Computed values

Within HSE, the Si$_{Al}$–Zn$_{Al}$ complex in α-alumina (charge +1, spin 1/2, about C1 symmetry, nucleus: Al with 6 O at 1.85 to 1.97 Å, 1.86 Å from the atom with the most spin) (remark: the isotropic part lacks core polarization) is found to have a principal ²⁷Al hyperfine value (smallest in size) of -10.6 MHz, a principal ²⁷Al hyperfine value (middle in size) of -10.7 MHz and a principal ²⁷Al hyperfine value (largest in size) of -11.9 MHz. Within HSE, Be on Al's site next to Sc on Al's site in wurtzite AlN (P63mc) (charge 0, spin 1/2, about C1 symmetry, nucleus: Al with 4 N at 1.86 to 1.89 Å, 1.89 Å from the atom with the most spin) (remark: the isotropic part lacks core polarization) is found to have a principal ²⁷Al hyperfine value (smallest in size) of -24.7 MHz, a principal ²⁷Al hyperfine value (middle in size) of -27.5 MHz and a principal ²⁷Al hyperfine value (largest in size) of -28.2 MHz.